Computed values

1. hexagonal La2O3 [P-3m1], Al on La's site next to Y on La's site, charge -1, spin 1/2, about Cs symmetry, nucleus: La with 7 O at 2.41 to 2.94 Å, 3.64 Å from the atom with the most spin, mean of 2 alike: HSE06 (remark: the isotropic part lacks core polarization) isotropic ¹³⁹La hyperfine coupling a 15.6 MHz, axial ¹³⁹La hyperfine coupling b (A∥ = a + 2b) 8.08 MHz